- BaMgCd2O4 (#123): PBE volume per atom 16.0 Å³/atom
- HfSeTe (#156), under 2 GPa: PBE+D3(BJ) volume per atom 25.1 Å³/atom
- BaSrHf2O6 (#123), (001) plane strained biaxially by +0.8%: MACE-MPA-0 (machine-learned potential) volume per atom 14.7 Å³/atom
- CoPtNi2 (#25): PBEsol volume per atom 11.8 Å³/atom